Computed values

parallel-stacked 3-layer MoSe2 with an AbA BcB AbA sequence (stacking read from the bottom up, capitals denote anions, perpendicular displacement field D/ε0, positive from bottom to top, ions clamped, steps taken as upper minus lower vacuum with the bare field's potential drop subtracted) was studied in rev-vdW-DF2 (remark: not checked against measurements), where its electrostatic potential jump at a displacement field of -2 V/nm equals -3411.6 mV, its electrostatic potential jump at a displacement field of -1 V/nm equals -1709.7 mV, its electrostatic potential jump at a displacement field of -0.4 V/nm equals -683.9 mV, its electrostatic potential jump at a displacement field of 0 V/nm equals 0.0 mV, its electrostatic potential jump at a displacement field of 0.4 V/nm equals 683.9 mV and its electrostatic potential jump at a displacement field of 1 V/nm equals 1709.7 mV.
Within HSE06 on r2SCAN+rVV10 geometries, parallel-stacked bilayer H-MoTe2 (AbA BcB) (stacking read from the bottom up, capitals denote anions, perpendicular displacement field D/ε0, positive from bottom to top, ions clamped, steps taken as upper minus lower vacuum with the bare field's potential drop subtracted) (remark: not checked against measurements) is found to have an electrostatic potential jump at a displacement field of -2 V/nm of -2546.7 mV, an electrostatic potential jump at a displacement field of 0 V/nm of -51.1 mV and an electrostatic potential jump at a displacement field of 2 V/nm of 2444.1 mV.